Within r²SCAN, Mg4AuBi in P4/mmm is found to have an absorptive part of the interband relative permittivity at 0.5 eV of 20, an absorptive part of the interband relative permittivity at 0.75 eV of 17, an absorptive part of the interband relative permittivity at 1 eV of 18, an absorptive part of the interband relative permittivity at 1.25 eV of 18, an absorptive part of the interband relative permittivity at 1.5 eV of 11 and an absorptive part of the interband relative permittivity at 2 eV of 8.8.

Iridium-193 Mössbauer spectra of IrAuZn2 in P4/mmm was studied in r²SCAN, where its δ(Ir) relative to metallic Ir equals -1.70 mm/s.

Within r²SCAN, Pd14Te in P-1 is found to have a mean Pd Bader volume of 15.2 Å3 and a mean Te Bader volume of 18.2 Å3.

Ba3Se2S in Immm was studied in r2SCAN+rVV10, where its electron m* (∥ b) equals 0.41 m_0, its electron effective mass along the a axis equals 0.44 m_0 and its effective electron mass in the c direction equals 0.44 m_0.

Ni2Rh2IrPt2 in C2/m was studied in r²SCAN, where its ρ × λ (worst axis) equals 10.7 ×10⁻¹⁶ Ω m² and its degree of spin polarization of the current equals -36 %.

Within r²SCAN, Sc3MnC3 in Cmcm is found to have a largest sphere-integrated spin magnetic moment of 1.08 μ_B.

Li3PaI2Cl6 in C2/m was studied in r2SCAN shifted to the HSE06 gap with spin–orbit coupling, where its calculated offset of the absorption onset above the band gap equals 0.03 eV, its direct absorption onset at α = 10 μm⁻¹ equals 2.35 eV, its α_direct at λ = 589 nm equals 0.48 per μm and its ideal PCE at 0.5 μm absorber thickness (direct transitions only) equals 21.7 %.

Within r²SCAN, V2Co2Au in P4/mbm is found to have an unscreened plasma energy of the conduction electrons of 2.87 eV, a minimum principal-axis bare plasma energy ħω_p,min of 2.35 eV, a lowest plasmon excitation energy of 11.50 eV, a solar absorptivity of the opaque material of 40 %, a T_vis of a 10 nm film of 12 % and a width of the energy range where the principal components of Re ε differ in sign of 0.00 eV.